DFT results

tetragonal GaSc5Te4 [#87], (100) facet, 9.1 Å thick / mBEEF / work function: 3.41 eV
ZnSnBi2 [I-42d], (110) surface, 6.9 Å film / r²SCAN / work function: 4.43 eV
Pd2AuBi4 [R-3m], (10-11) surface, 3.9 Å film / r2SCAN+SOC (remark: doubtful) / work function: 4.31 eV
tetragonal CoCuLaP2 [#119], (100) facet, 5.9 Å thick / HSEsol (remark: doubtful) / work function: 3.90 eV
monoclinic Zn2Ca3Si4 [#12], (001) facet, 16.2 Å thick / r²SCAN / work function: 4.22 eV
hexagonal Nb2CSi [#194], (11-20) facet, 4.8 Å thick / GGA-PBEsol / work function: 4.12 eV
hexagonal InAuYb [#189], (10-10) facet, 6.7 Å thick / r²SCAN / work function: 3.13 eV
tetragonal Mo4Nb5 [#139], (101) facet, 12.1 Å thick / HSE03 / work function: 3.73 eV
Zr2ZnSi [Amm2], (010) surface, 3.8 Å film / DFT-LDA / work function: 3.97 eV
monoclinic Ni3GeSi2 [#11], (001) facet, 7.9 Å thick / r²SCAN / work function: 4.65 eV
ZnCoMn2, (110) film, thickness t ≈ 8 Å / r²SCAN (remark: doubtful) / work function: 4.39 eV
hexagonal GaZnMg [#187], (11-20) facet, 13.0 Å thick / PBEsol+D3(BJ) / work function: 4.26 eV
RuTlOCl4, Te substituting for Cl in a sheet, 1 in 16 / GGA-PBEsol (remark: doubtful) / work function: 6.21 eV
orthorhombic Al2MgBaSi [#44], (100) facet, 9.0 Å thick / optB88-vdW / work function: 3.33 eV
monoclinic InAuPd4 [#12], (100) facet, 12.6 Å thick / r²SCAN / work function: 4.49 eV
tetragonal Al3Zn [#123], (110) facet, 10.0 Å thick / rMS-RPBEl / work function: 4.30 eV
Sc5GeS4, (110) film, about 12 Å thick ({210} on the underlying cubic axes), with In for the outermost Sc / r²SCAN / work function: 4.41 eV
orthorhombic Au2BaP4 [#70], (100) facet, 6.5 Å thick / GGA-PBEsol / work function: 4.21 eV
orthorhombic BiCu3S4 [#31], (010) facet, 13.0 Å thick / BEEF-vdW / work function: 4.99 eV
tetragonal Co2SrSb2 [#139], (101) facet, 12.0 Å thick / HISS (remark: doubtful) / work function: 5.18 eV
rock-salt ScSe [Fm-3m], (110) surface, 3.8 Å film / HISS / work function: 3.04 eV
monoclinic Al4Ni2Co [#12], (100) facet, 8.7 Å thick / r²SCAN / work function: 4.30 eV
monoclinic VTi2N3 [#11], (010) facet, 5.9 Å thick / GGA-PBEsol / work function: 3.55 eV
tetragonal ordered InP0.2As0.8 [#139], (100) facet, 7.9 Å thick / HSE (remark: doubtful) / work function: 4.87 eV